{"formula": "Mo((CH₃)₃CN)2Cl₂* → Mo((CH₃)₃CN)Cl₂* + (CH₃)₃CN* on Mo(110) with 6.8 Cl nm⁻² preadsorbed", "case": "1.75 nm² cell", "xc": "harmonic transition-state theory on RPBE//rev-vdW-DF2", "remark": "may be too fast, as any rise to the separated fragments isn't counted", "log10 of the reactive sticking probability at 300 °C, assuming no blocking by the layer": -34.0}